DFT results

At the mTASK level, Nb at the Re position in ReSrO3 (C2/m) (substituted fraction x = 1/6) shows a net spin magnetisation per cell of 2.003 Bohr magnetons and a maximum spin magnetic moment on a single atom of 1.314 Bohr magnetons.

At the r²SCAN+D3(BJ) level, Ag4Al3 (R3m) (remark: doubtful) shows a mean density of states in a window of roughly ±0.2 eV centred on EF of 0.291 states/eV per atom.

At the DFT-r2SCAN level, Ir at the Co position (site 1 of 3) in Al2Cu2Co3 (R3m) (8.33% Ir substitution) shows a mean density of states in a window of roughly ±0.4 eV centred on EF of 0.600 states/eV per atom, a spin polarization P close to the Fermi level of -44.54 %, a net spin magnetisation per cell of 19.86 Bohr magnetons and a maximum spin magnetic moment on a single atom of 2.008 Bohr magnetons.

According to DFT-PBEsol, Co at the Ru position in Ni7Ru (Fm-3m) (substituted fraction x = 1/4) has a substitutional energy of -0.5 eV.